Simulation summary

| compound | space group | case | theory | remark | result |
|---|---|---|---|---|---|
| Li7AgAuN3 | R3m, No. 160 | - | revPBE+D3 | - | harmonic mean of the directional hole effective masses 1.522 m0 |
| SnGeSeS3 | Pm | - | PBE+D3(BJ) | doubtful | harmonic mean of the directional hole effective masses 0.719 m0 |
| Al4As2PSb | Pm, No. 6 | - | DFT (PBE) | - | harmonic mean of the directional hole effective masses 0.369 m0; G_VRH 38.04 GPa; polycrystalline Young's modulus (Hill) 95.50 GPa; max. Γ phonon freq. (computed cell) 389.3 cm-1; ΔE_mix vs. Pmm2 Al4As3Sb and Pmm2 Al4P3Sb 4.646 meV atom⁻¹ |
| CdI2-type GeI2 | P-3m1 | sheet, 4 layers | DFT (PBE) | - | harmonic mean of the directional hole effective masses 3.796 m0 |
| CsKH2F4 | I422, No. 97 | - | PBE+D3(BJ) | doubtful | harmonic mean of the directional hole effective masses 3.687 m0 |
| HfSn2GeSi2N8 | Pm, No. 6 | - | DFT (PBEsol) | doubtful | harmonic mean of the directional hole effective masses 1.210 m0 |
| K2Ag4Cl4IBr | Pm | - | DFT (PBEsol) | - | harmonic mean of the directional hole effective masses 3.276 m0; max. Γ phonon freq. (computed cell) 225.9 cm-1 |
| In3GaSe4 | Pm, No. 6 | isolated sheet, 1 layer | revPBE+D3(BJ) | doubtful | harmonic mean of the directional hole effective masses 6.371 m0 |